Computed values

ωB97X-D3(BJ) run on Ni(dmap)2 + CH3 → Ni(CH3N(CH3)CH2C(CH3)O)(dmap) + CH4 in the gas phase, dmap: 1-dimethylamino-2-propoxide finished: Hirshfeld charge of Ni in the first product = -0.02 e, newly formed C–H bond distance in product 2 = 1.10 angstrom, Mayer bond order (MBO) of the newly formed C–H bond in the second product = 1.00, Hirshfeld charge on C in the second product = -0.17 e